Computed values

According to r2SCAN+rVV10, the band of the O-H stretch of weakly hydrogen-bonded OH bonded to Al and Si (one mode per cell) at the reacting site before the step Al-O-H* + HfCl4 → Al-O-HfCl3* + HCl (earlier: AlMe3 monomer binds at O-H and loses Me as CH4, then H2O replaces the grafted group's Me with OH, releasing CH4 (twice)) on α-cristobalite SiO2(101) with 4.9 single silanols per nm² (1.6 nm² cell) (remark: not checked against measurements) has a surface-normal component of the infrared intensity per cell of 3.8 km/mol.